DFT results

Al6PAs5 [Cm] | PET-MAD-S 1.6 (machine-learned potential) | lowest zone-center optical phonon frequency (negative if imaginary) 75.57 cm-1
ScYAl2O6 [Imm2] | MACE-MPA-0+D3(BJ) (machine-learned potential) | lowest zone-center optical phonon frequency (negative if imaginary) -78.05 cm-1
D03 Fe3Ga | DFT (PBE) | lowest zone-center optical phonon frequency (negative if imaginary) 191.8 cm-1
Li6PBi [P-6m2], +1.5% biaxial strain parallel to (0001) | DFT (PBEsol) | lowest zone-center optical phonon frequency (negative if imaginary) 77.23 cm-1
CuBiCl4 [C2/m] | PET-OMAD-S+D3(BJ) (machine-learned potential) | lowest zone-center optical phonon frequency (negative if imaginary) -86.26 cm-1
FeSi-type CoSi, under biaxial strain of +2.4% in the (111) plane, other dimensions fixed | PET-OMat-S+D3(BJ) (machine-learned potential) | lowest zone-center optical phonon frequency (negative if imaginary) 171.4 cm-1
TaNb2SbO10 [Pm] | MACE-MPA-0 (machine-learned potential) | lowest zone-center optical phonon frequency (negative if imaginary) 37.93 cm-1
FeOCl-type TiNBr, +1.5% biaxial strain parallel to (001) | PBE+D3(BJ) | lowest zone-center optical phonon frequency (negative if imaginary) 69.72 cm-1
ordered AlSe0.5S0.5, 2D sheet | r2SCAN meta-GGA | lowest zone-center optical phonon frequency (negative if imaginary) 77.13 cm-1
Bi2S3 [R-3m], +0.75% biaxial strain parallel to (0001) | optB88-vdW | lowest zone-center optical phonon frequency (negative if imaginary) 41.31 cm-1
WN2 [P-6m2], under uniaxial strain of -1% in the [1-100] direction | DFT (PBE) | lowest zone-center optical phonon frequency (negative if imaginary) 555.9 cm-1 | average ε_∞ 13.85 | long-wavelength index of refraction (isotropic average) 3.721
ordered Ge0.75Si0.25 [C2/m], under biaxial strain of +1.6% in the (100) plane, other dimensions fixed | PET-OMAD-S (machine-learned potential) | lowest zone-center optical phonon frequency (negative if imaginary) 85.11 cm-1